DFT results

formula	space group	case	method	remark	result
cubic HfAuAl	F-43m	-	r2SCAN	-	mean on site force constant (Hf) 203 N/m; mean on site force constant (Au) 186 N/m; mean on site force constant (Al) 115 N/m
orthorhombic potassium perchlorate (KClO4)	Pnma	conduction-band electrons	HSE06+SOC	-	Seebeck coefficient at 600 K (doping 1e+18 per cm³) -510 μV/K; Seebeck coefficient at 600 K (doping 1e+19 per cm³) -314 μV/K; Seebeck coefficient at 600 K (doping 1e+20 per cm³) -136 μV/K
Cu2Sc2O5	Pna21	-	r2SCAN and HSE06	-	elastic constant (C11) 276 GPa; elastic constant (C12) 85.7 GPa; elastic constant (C13) 124 GPa; elastic constant (C22) 241 GPa; elastic constant (C23) 97.7 GPa; elastic constant (C33) 284 GPa
monoclinic Ca5SnS6	C2/m	-	r2SCAN	-	electronic permittivity 5.50; ionic permittivity 12.7; refractive index 2.35; birefringence 0.008; reflectance below the gap 0.162; electronic polarisability 40.4 Å³ per formula unit
orthorhombic Cd4OS3	Pmn21	-	r2SCAN	-	strongest infrared line 226 cm-1; strongest infrared line's intensity 712 km/mol; total infrared intensity 3083 km/mol; highest polar longitudinal frequency 433 cm-1
orthorhombic HoRuSi	Pnma	-	r2SCAN	-	electron phonon coupling lambda 0.56; three lowest branches share of lambda 16 %; superconducting temperature without 4f moments 2.0 K; superconducting temperature anisotropic without 4f moments 2.1 K; superconducting temperature by McMillan's formula without 4f moments 2.3 K; superconducting temperature by Allen and Dynes formula without 4f moments 2.4 K
YAg2In	Fm-3m	-	r2SCAN	-	phonon energy below which half of the resistivity at 77 K lies 6.1 meV
monoclinic Bi3AsTe3	P21/m	-	r2SCAN and r2SCAN+rVV10	has imaginary modes	electronic permittivity 47.1; refractive index 6.87; birefringence 1.827; reflectance below the gap 0.556; electronic polarisability 52.4 Å³ per formula unit; highest polar longitudinal frequency 156 cm-1
NiRuF5	C2/c	-	r2SCAN+U	has imaginary modes	most imaginary phonon frequency -95 cm-1; highest phonon frequency 631 cm-1; highest longitudinal phonon frequency at gamma 630 cm-1
La3MoN5	I4/mcm	-	HSE06+SOC	-	undoped conductivity over relaxation time (a, 900 K) 0.0023 ×10¹⁸ per Ω m s; undoped conductivity over relaxation time (c, 900 K) 0.00082 ×10¹⁸ per Ω m s
monoclinic NiP2Se6	C2	-	HSE06+SOC	-	undoped carriers of each sign (300 K) 5.9e+14 per cm³; undoped carriers of each sign (600 K) 5.2e+17 per cm³; undoped carriers of each sign (900 K) 8e+18 per cm³
orthorhombic Ag2SiS3	Cmc21	-	r2SCAN	without LO-TO splitting	highest zone-center phonon frequency 570 cm-1
L21 Cu2HfAl	-	-	PBEsol+SOC	-	highest phonon energy 36 meV
monoclinic Bi2Sn4Se7	C2/m	p-type conduction	HSE06+SOC	-	highest power factor over relaxation time (300 K) 10 ×10¹⁰ W/(m K² s); highest power factor over relaxation time (600 K) 10 ×10¹⁰ W/(m K² s); highest power factor over relaxation time (900 K) 16 ×10¹⁰ W/(m K² s)
monoclinic tellurium disulfide (TeS2)	C2	-	r2SCAN+rVV10 and r2SCAN	-	mean longitudinal polar phonon 23 meV
Nb4SiSe8	R3m	-	r2SCAN	-	vibrational free energy (50 K) 34 meV/atom; vibrational free energy (100 K) 30 meV/atom; vibrational free energy (200 K) 13 meV/atom; vibrational free energy (298 K) -15 meV/atom; vibrational free energy (600 K) -144 meV/atom; vibrational free energy (1000 K) -373 meV/atom
VN	I41md	at 600 K	r2SCAN	-	lattice thermal conductivity within one 100 nm grain (a) 42 W/(m K); lattice thermal conductivity within one 100 nm grain (b) 42 W/(m K); lattice thermal conductivity within one 100 nm grain (c) 28 W/(m K)
Ba3In(BO3)3	R-3	electrons	r2SCAN+SOC	-	highest power factor over relaxation time (300 K) 3.2 ×10¹⁰ W/(m K² s); highest power factor over relaxation time (600 K) 8.3 ×10¹⁰ W/(m K² s); highest power factor over relaxation time (900 K) 12 ×10¹⁰ W/(m K² s)
orthorhombic Sr4Cu3Mn2O4S4	Ibam	-	r2SCAN	-	nearest neighbours (Mn–O) 1.98 Å; nearest neighbours (Cu–S) 2.39 Å; nearest neighbours (Sr–O) 2.61 Å
Li2CeP2	P-3m1	-	r2SCAN+SOC	The undoped crystal's own electrons and holes change the coefficient by 10 μV/K or more up to 10¹⁸ per cm³ at 600 K and up to 10¹⁹ at 900 K, and the second set's often at heavier doping and lower temperature too. Those values hang on the gap, and on giving electrons and holes the same relaxation time. r2SCAN usually makes a gap too narrow. HSE06 gives these bands a gap of 1.36 eV	undoped Seebeck coefficient with scattering by density of states (600 K) 768 μV/K; undoped Seebeck coefficient with scattering by density of states (900 K) 544 μV/K
GeMoO4	I41md	-	r2SCAN+U and HSE06	-	elastic constant (C11) 492 GPa; elastic constant (C12) 37.2 GPa; elastic constant (C13) 168 GPa; elastic constant (C33) 531 GPa; elastic constant (C44) 95.8 GPa; elastic constant (C66) 52.5 GPa
M-LiTa3O8	-	-	r2SCAN	-	highest phonon frequency 918 cm-1; mean phonon frequency 377 cm-1; Debye temperature of the mean phonon frequency 723 K; widest phonon gap 82 cm-1; zero point energy 70.1 meV/atom; isochoric specific heat at 298 K 0.330 J/(g K)
Sr2InSbO6	P21/c	holes	HSE06+SOC	-	Seebeck coefficient at 300 K (doping 1e+18 per cm³) 678 μV/K; Seebeck coefficient at 300 K (doping 1e+19 per cm³) 480 μV/K; Seebeck coefficient at 300 K (doping 1e+20 per cm³) 286 μV/K; Seebeck coefficient at 300 K (doping 1e+21 per cm³) 122 μV/K
hexagonal zirconium disulfide (ZrS2)	P63mc	-	r2SCAN+rVV10	-	mean phonon frequency (Zr) 153 cm-1; mean phonon frequency (S) 252 cm-1
BaMgSbF	P4/nmm	at 600 K	r2SCAN+rVV10	-	frequency below which heat is carried in 100 nm grains (50%) 57 cm-1; frequency below which heat is carried in 100 nm grains (90%) 205 cm-1
FeB-type YPt	-	-	r2SCAN	without LO-TO splitting	highest zone-center phonon frequency 183 cm-1
GaVO4	C2/m	-	r2SCAN	-	rms displacement at 298 K (Ga, a) 0.069 Å; rms displacement at 298 K (Ga, b) 0.057 Å; rms displacement at 298 K (Ga, c) 0.074 Å; rms displacement at 298 K (V, a) 0.058 Å; rms displacement at 298 K (V, b) 0.068 Å; rms displacement at 298 K (V, c) 0.065 Å
NaSr2IO6	P21/c	at 300 K	r2SCAN	-	lattice thermal conductivity within one 100 nm grain (a) 1.6 W/(m K); lattice thermal conductivity within one 100 nm grain (b) 1.3 W/(m K); lattice thermal conductivity within one 100 nm grain (c) 1.8 W/(m K)
triclinic AgC3N2H6S	P-1	conduction-band electrons	HSE06+SOC	-	Seebeck coefficient at 300 K (doping 1e+18 per cm³) -534 μV/K; Seebeck coefficient at 300 K (doping 1e+19 per cm³) -338 μV/K; Seebeck coefficient at 300 K (doping 1e+20 per cm³) -153 μV/K; Seebeck coefficient at 300 K (doping 1e+21 per cm³) -37 μV/K
Sc2S3-type lutetium(III) selenide	-	-	r2SCAN+rVV10	-	rms displacement along one axis at 298 K (Lu) 0.089 Å; rms displacement along one axis at 298 K (Se) 0.089 Å
monoclinic RbAg(NO3)2	P21/c	-	r2SCAN	-	highest phonon frequency 1490 cm-1; highest longitudinal phonon frequency at gamma 1490 cm-1; mean phonon frequency 474 cm-1; Debye temperature of the mean phonon frequency 910 K; widest phonon gap 487 cm-1; zero point energy 88.2 meV/atom
tetragonal Cd2GeSiP4	I-4	at 300 kelvin	r2SCAN	-	frequency below which heat is carried (50%) 35 cm-1; frequency below which heat is carried (90%) 72 cm-1